DFT results

[PBEsol] ordered NbS0.5Se1.5, sheet: E_vac − EF = 5.65 eV
[PBE] Ti3SnSe8, sheet, in-plane strain: -2%, biaxial: E_vac − EF = 5.27 eV
[LDA] C, sheet: E_vac − EF = 4.65 eV
[r2SCAN] Mo3SnTe8, sheet (remark: doubtful): E_vac − EF = 4.70 eV
[LDA] SbVS4, sheet: E_vac − EF = 5.72 eV
[PBEsol] FeTaSe4, sheet: E_vac − EF = 4.79 eV
[revPBE] CoRhS2Br2, sheet, fixed CoCrS2Br2 cell (remark: doubtful): E_vac − EF = 5.83 eV
[LDA] PbGeCTe, sheet, in-plane strain: -1%, biaxial (remark: doubtful): E_vac − EF = 3.51 eV
[PBE] CuCl2 (copper(II) chloride), sheet, in-plane strain: +2%, biaxial (remark: doubtful): E_vac − EF = 6.54 eV
[PBEsol] SnCuO2, sheet, uniaxial ε = -1.6% along the shortest lattice translation (remark: doubtful): E_vac − EF = 5.05 eV
[RPBE] NbWS2Se2, sheet, +1.5% biaxial strain in its plane (remark: doubtful): E_vac − EF = 5.69 eV
[optB88-vdW] ZrSnSe4, sheet: E_vac − EF = 6.22 eV